Calculated properties

We ran r2SCAN on CuBe intermetallic (Pm-3m) (under [110] uniaxial tensile stress) (remark: this method missed its lab check; in r2SCAN an instability sets in before the peak) and found that its theoretical tensile strength, taken at the first true-stress peak is 31.6 GPa and its σ_ideal/E is 0.144.